Computed values

When MgCa2O3 (P-3m1) is calculated with GW (G₀W₀@r2SCAN), the calculated VBM–CBM gap is 6.63 eV. When SrCa2NP (P4/mmm) is calculated with LDA, the calculated VBM–CBM gap is 0.29 eV.